Calculations on VTa2 (P-3m1) with DFT (r2SCAN) yield a (ρλ)_ab of 5.934 10⁻¹⁶ Ω m² and a ρ0λ along c of 5.091 10⁻¹⁶ Ω m².